First-principles data

Calculations on VRuLaSi2 in I-4m2 with AM05 yield a total magnetic moment per atom of 0.12 Bohr magnetons per atom.

With HSE, we obtain for PdCoIr2Si2 in P3m1 (fixed Ir2CoNiSi2 cell) a total magnetic moment per atom of 0.21 Bohr magnetons per atom.

With GGA-PBEsol, we obtain for InV2FeN in P4/mmm (fixed FeCo2InN cell) a total magnetic moment per atom of 0.32 Bohr magnetons per atom.

With LDA, we obtain for V2Sn2S3Se5 in P3m1 (spins alternating (10-10) planes) a total magnetic moment per atom of 0.00 Bohr magnetons per atom.

Calculations on Ir3CrLa2P4 in P-4m2 with optB88-vdW yield a total magnetic moment per atom of 0.26 Bohr magnetons per atom.

Calculations on Pb2FeTaO6 in P4/mmm with r2SCAN+SOC (remark: not the ground state) yield a total magnetic moment per atom of 0.48 Bohr magnetons per atom.

With GGA-PBEsol, we obtain for Ni5Co3 in P4/mmm (fixed Co3Cu5 cell) a total magnetic moment per atom of 1.05 Bohr magnetons per atom.

With GGA-PBEsol, we obtain for IrBaSiO6 in P312 (+6.75% [0001]/[11-20] shear strain) a total magnetic moment per atom of 0.13 Bohr magnetons per atom.

Calculations on Co4Cu5Ni in P2/m (+0.8% uniaxial strain along [100]) with r²SCAN yield a total magnetic moment per atom of 0.79 Bohr magnetons per atom.

With GGA-PBEsol, we obtain for Ni5Cu7 in P3m1 (at 4.5 GPa) a total magnetic moment per atom of 0.15 Bohr magnetons per atom.

With GGA-PBEsol, we obtain for Mn3Fe6Ni4Pd2 in P-1 (on the lattice of Mn3Fe6Co2Ni4) (remark: doubtful) a total magnetic moment per atom of 0.52 Bohr magnetons per atom.

With HLE17, we obtain for CdGdAsO in P4/nmm ((001)-plane biaxial strain: -2.4%, cell clamped out of plane) a total magnetic moment per atom of 1.75 Bohr magnetons per atom.